Simulation summary

When In3Pd4CaSr2 (C222) is calculated with r²SCAN, the a-axis length is 6.672 Å, the unit cell dimension b is 6.715 Å and the lattice parameter c is 10.93 Å.